Computed values

With r²SCAN with HSE06 band edges, we obtain for gallium-site palladium in luzonite-type Ga$_{0.75}$Al$_{0.25}$As (atomically ordered alloy) a zero-phonon line for electron capture in charge state 0 of 0.98 eV.

Calculations on Sn on P's site in InAlP2 (P-4m2) with HSE06 (remark: not checked against measurements) yield a zero-phonon line for electron capture in charge state 0 of 1.36 eV, a Franck–Condon shift for electron capture at charge 0 of 0.27 eV, an average phonon energy for electron capture in charge state 0 of 29 meV, a S (Huang–Rhys, lower bound) for e⁻ capture at q = 0 of 9.3, a configuration-coordinate crossing-point barrier for electron capture by the 0 charge state of 1.12 eV and a luminescence band maximum for radiative capture of an electron by the defect with charge 0 of 1.09 eV.

Calculations on antimony-site tungsten in stibnite Sb$_{2}$S$_{3}$ (Wyckoff 4c, CN = 5 (S), d$_{avg}$ = 2.70 Å) with DD-RSH-CAM (remark: a charge may not be stable) yield a zero-phonon line for electron capture in charge state +2 of 0.96 eV.

Calculations on Cr on Pb's site in galena (PbS) (Fm-3m) with HSE06 (remark: this method missed its lab check on levels) yield a zero-phonon line for electron capture in charge state +1 of 0.53 eV, a Franck–Condon shift for electron capture at charge +1 of 0.63 eV and a configuration-coordinate crossing-point barrier for electron capture by the +1 charge state of 0.00 eV.

Calculations on zinc-site vanadium in ordered Mg$_{0.25}$Zn$_{0.75}$Se (P$\bar{4}$3m) (atomically ordered alloy) with HSE06 (remark: this method missed its lab check on levels) yield a zero-phonon line (ZPL) for hole capture at q = 0 of 1.42 eV, a reorganisation energy λ for hole capture by a centre of charge 0 of 0.41 eV, an avg. phonon energy (h⁺ capture at q = 0) of 25 meV, a lower bound on the electron–phonon coupling strength (Huang–Rhys S) for hole capture at defect charge 0 of 16.6, a classical nonradiative hole-trapping barrier (defect charge 0 before capture) of 0.62 eV and a luminescence band maximum for radiative capture of a hole by the defect with charge 0 of 1.01 eV.

With r²SCAN with HSE06 band edges, we obtain for Bi on Y's site in rhombohedral YOF (R-3m) a zero-phonon line for electron capture in charge state +1 of 5.31 eV, a Franck–Condon shift for electron capture at charge +1 of 1.04 eV, an average phonon energy for electron capture in charge state +1 of 64 meV, a S (Huang–Rhys, lower bound) for e⁻ capture at q = +1 of 16.4, a configuration-coordinate crossing-point barrier for electron capture by the +1 charge state of 4.34 eV and a free-to-bound emission linewidth at room temperature (electron capture in charge state +1) of 0.66 eV.

Calculations on dysprosium-site cobalt in cubic Dy$_{2}$O$_{3}$ (site 8a, first coordination shell 6 × O, average site–O distance 2.28 Å) with HSE06 (remark: this method missed its lab check on levels) yield a zero-phonon line for electron capture in charge state 0 of 3.29 eV, a Franck–Condon shift for electron capture at charge 0 of 1.17 eV, an average phonon energy for electron capture in charge state 0 of 62 meV, a S (Huang–Rhys, lower bound) for e⁻ capture at q = 0 of 18.9, a configuration-coordinate crossing-point barrier for electron capture by the 0 charge state of 0.96 eV and a luminescence band maximum for radiative capture of an electron by the defect with charge 0 of 2.12 eV.

Calculations on Mo on Li's site in ferroelectric LiTaO3 (R3c) with HSE06 yield a zero-phonon line (ZPL) for hole capture at q = +3 of 2.73 eV, a reorganisation energy λ for hole capture by a centre of charge +3 of 1.23 eV, an avg. phonon energy (h⁺ capture at q = +3) of 72 meV, a lower bound on the electron–phonon coupling strength (Huang–Rhys S) for hole capture at defect charge +3 of 17.2, a classical nonradiative hole-trapping barrier (defect charge +3 before capture) of 0.46 eV and a luminescence band maximum for radiative capture of a hole by the defect with charge +3 of 1.50 eV.